C$_3$GeSiSn (space group #8) by PBEsol (remark: doubtful: the cell and its end members may not have kept one structure) -> formation energy referenced to the Cm phases of SnGe$_4$Si and SnC$_4$Si 45.05 meV/atom